Compound; Case; Theory; Remark; Thermodynamically stable charge state for all Fermi levels in the Si0.75Ge0.25 gap [e]
an O dangling bond (backed by one Si) with Cl in place of the O near the interface of SiO2 on Si0.75Ge0.25(001) strained to Si; 5.4 Å into the amorphous SiO2 from interface 1; HISS; "one site in one model; shallow levels aren't counted"; 0.00